InBi (space group R-3m) by PET-OMat-S (machine-learned potential) → relative total energy (F4̄3m phase taken as zero) 30.60 meV atom⁻¹
Mo₄AlSe₈ (space group F4̄3m), started as Imm2 by PET-OMat-S (machine-learned potential) (remark: doubtful: the cell's symmetry or starting geometry may have kept it from a lower structure) → relative total energy (F4̄3m phase taken as zero) 0.72 meV atom⁻¹